Formula & Space group & Theory & Remark & Volume per atom [Å^3/atom] \\
\hline
InB4N5 & R3m & SevenNet-0 (machine-learned potential) & doubtful: it relaxed to a cell whose proportions differ from the given one's by over 8% & 7.4 \\